We ran detailed balance with unit sticking on r2SCAN+rVV10//rev-vdW-DF2 on N2 adsorbed on the ZrAl3(110) surface, D0₂₃ structure, Al-terminated (remark: the same calculation in rev-vdW-DF2 missed its lab check on binding energies) and found that its log10 of the desorption rate constant in s⁻¹ (200 °C) is 10.3, its log10 of the desorption rate constant in s⁻¹ (300 °C) is 11.4 and its log10 of the desorption rate constant in s⁻¹ (400 °C) is 12.1. When AlI3 on the (001) face of Al/Cu-terminated η2-CuAl in the b < c < a setting is calculated with detailed balance with unit sticking on optB88-vdW//rev-vdW-DF2 (remark: the same calculation in rev-vdW-DF2 missed its lab check on binding energies), the log10 of the desorption rate constant in s⁻¹ (200 °C) is -9.8, the log10 of the desorption rate constant in s⁻¹ (300 °C) is -5.1 and the log10 of the desorption rate constant in s⁻¹ (400 °C) is -1.9. We ran detailed balance with unit sticking on rev-vdW-DF2 on Al(CH3)2Cp adsorbed on Al/Cu-terminated θ-CuAl2(101) (remark: this method missed its lab check on binding energies) and found that its log10 of the desorption rate constant in s⁻¹ (200 °C) is 5.2, its log10 of the desorption rate constant in s⁻¹ (300 °C) is 7.4 and its log10 of the desorption rate constant in s⁻¹ (400 °C) is 8.9.